| formula | symmetry | system | functional | remark | result |
|---|---|---|---|---|---|
| isolated system of one neutral nitrogen atom and one neutral rubidium atom | - | lowest-energy state found, with respect to the isolated atoms | scalar-relativistic PBE0 | not checked against measurements | interatomic potential energy U(r) at r = 0.45 Å 763.5 eV; interatomic potential energy U(r) at r = 0.5 Å 567.4 eV; interatomic potential energy U(r) at r = 0.6 Å 332.7 eV; interatomic potential energy U(r) at r = 0.7 Å 202.0 eV; interatomic potential energy U(r) at r = 0.8 Å 121.6 eV; interatomic potential energy U(r) at r = 0.9 Å 72.25 eV |
| amorphous In-Zn-O with In:Zn = 1:1 | - | O atom (bonded to 3 In and 1 Zn; 3.94 Å from the defect) at interstitial H (charge -1; as a hydroxyl; nearest metals Zn at 2.4 Å, Zn at 2.5 Å, In at 2.5 Å, In at 2.6 Å and In at 2.7 Å) | r²SCAN | not checked against measurements; a learned potential made the glass; it may ionize in a larger cell; metals trap two of the electrons, and in HSE06 such forms are almost never as stable as charge +1; includes a lasting rearrangement of the glass; without the cell's charged background, about 0.2 eV higher per unit of positive charge; with the core hole its sign may differ | initial-state contribution to the O 1s binding energy shift from the average over O atoms in the defect-free film -0.37 eV; initial-state O 1s core-level shift (CLS) from the same atom's binding energy in the pristine structure -0.01 eV |
| In₂O₃ (amorphous) | - | O atom (bonded to 4 In at 2.09 to 2.24 Å), undefected host, quenched structure no. 1 | HSE06 on r²SCAN geometries | such values missed their lab check; a learned potential made the glass | oxygen-17 quadrupolar coupling C_Q 3.04 MHz |
| Ruddlesden-Popper phase Ca₂HfO₄ | - | (001) film at -2% biaxial strain, space group Pbca, the ideal Ruddlesden-Popper cell's axes a ≤ b, single domain at 0 K and fixed strain | r²SCAN+rVV10 with PBEsol's Born charges and ε∞ | not checked against measurements | smallest principal component of the static permittivity tensor 14.5; median eigenvalue of the static permittivity tensor εs 18.4; maximum static dielectric eigenvalue ε_max 20.0 |
| cyclo-CH₂CH₂CHCHCH adsorbed on Ru(101̄5) | - | - | rev-vdW-DF2 | - | minimum adsorbate–surface C–Ru distance 2.12 Å; longest C-C bond length in the adsorbate 1.55 Å |
| methyl-terminated amorphous SiO₂ with residual OH (2.8 Si-CH₃ and 1.4 OH per nm²), a model of SiOCH | - | tetrakis(dimethylamido)hafnium adsorbed on a full inhibitor layer of butylphosphonic acid (bound by BuPO3H2 + OH* → PC4H10O3* + H2O; 0.7 per nm²), A = 1.45 nm² per cell | transition-state theory on r²SCAN+rVV10 | not checked against measurements; one patch of a glass that a learned potential made; the slab may have a lower form; with estimated vibrations | molecular desorption activation energy from the local Arrhenius slope at 250 °C 0.67 eV; log10 of the desorption prefactor of the molecularly adsorbed species in s⁻¹ at 250 °C 19.1; log10(k_des/s⁻¹) for molecular desorption at 150 °C 11.1; log10(k_des/s⁻¹) for molecular desorption at 250 °C 12.6 |
| cleavage of the Si–O bond by aqueous H₂PO₄⁻ in the Si(OSiH₃)₂(OH)-OSiH₃ cluster model of SiO₂ | - | 1 M etchant, 3 more waters treated explicitly, associative channel | ωB97M-V/SMD//B3LYP-D4 | this method missed its lab check | Gibbs free energy barrier at 25 °C (largest rise from the reactants or any preceding minimum) 58.1 kJ/mol; log10(k_Eyring/s⁻¹) per bond at 25 °C with 1 mol/L etchant 2.6; Eyring log(k2/M⁻¹ s⁻¹) per bond at 25 °C and infinite dilution 2.6 |
| the gas-phase dissociative electron attachment e⁻ + InH2(OMe) → InH(OMe) + H⁻ | - | - | ωB97M-V//ωB97X-D3(BJ) | not checked against measurements | thermochemical threshold at 0 K 2.22 eV |
| H-terminated Si(100)-(2×1) (one H per dimer atom) | - | ordered monolayer of the alkene C14H25F3 (Si-H* + R-CH=CH2 → Si-CH2CH2R*, R = 12,12,12-trifluorododecyl), 3.38 molecules/nm², 2 per cell | rev-vdW-DF2 | not checked against measurements | grafting energy per molecule from the vapour onto the ungrafted surface (favourable when negative) -2.38 eV; reaction energy per unit area relative to the uncoated surface and gas-phase molecules (negative = favorable) -8.1 eV/nm² |
| the reaction CH3NH2* → CH3NH* + H* on Si-terminated C54-TiSi2(111) | - | - | rev-vdW-DF2 | this method missed its lab check | activation energy (Ea) relative to the adsorbed reactant state 0.81 eV; TS energy vs. gas-phase reactant -0.05 eV |
| β-Si3N4 | P63/m | Re on Si's site, net spin 0 μB at charge -3 and 1 μB at charge -4 | HSE06 | one charge is never the lowest (negative U); an unsure charge correction | trap level Et − Ev (3-/4-) 5.34 eV; trap depth Ec − Et (3-/4-) 0.43 eV |
| Ti(0001) with 5.1×10¹⁴ cm⁻² Cl adsorbed on the terrace | - | etch step *TiCl3 + *Cl → TiCl4(g) (the Ti is an adatom, and takes Cl from the terrace), surface area of 1.19 nm² per cell | r²SCAN+rVV10 | r2SCAN+rVV10's magnetism here may be an artefact | zero-point correction to the activation barrier -0.02 eV; ZPVE correction to the reaction energy to the isolated products -0.02 eV |
| 50% Zr-substituted polar orthorhombic HfO₂ (Pca21) with layer-by-layer dopant filling of adjacent cation planes normal to a | - | supercell of Hf₁₆Zr₁₆O₆₄, σij = 0 for all components | LDA | - | εr^S (static, mean) 22.7; long-axis (a) static dielectric constant, strain-clamped 20.1; clamped static relative permittivity along b 25.1; clamped static relative permittivity along the polar axis c 23.1 |
| cubic copper | Fm3̄m, No. 225 | Cl_Cu + N_i defect complex, 108-site supercell, pair separation 3.84 Å, 1 common host neighbor, N coordinated by 6 Cu | r²SCAN | not checked against measurements | Eb (positive if bound) 0.016 eV |
| reaction Ta(NH₂)(g) + e⁻ → Ta(g) + NH₂⁺(g) + 2e⁻ | - | - | CCSD(T)//ωB97X-D3(BJ) | not checked against measurements; an atom's spin-orbit lowering may be too small | thermochemical threshold at 0 K 15.02 eV |
| amorphous InGaZnO₄ generated with a cooling rate of 3 K/ps | - | O atom (bonded to 1 In, 1 Ga and 1 Zn; 3.61 Å from the defect) at an O vacancy holding one H (charge +1; as H on metal; the missing O was bonded to 3 In and 1 Zn; nearest metals Zn at 2.0 Å, In at 2.0 Å, In at 2.7 Å, In at 3.1 Å and Ga at 3.3 Å) | r²SCAN | such values missed their lab check; a learned potential made the glass | oxygen-17 quadrupolar coupling C_Q 5.38 MHz; electric field gradient asymmetry parameter 0.70 |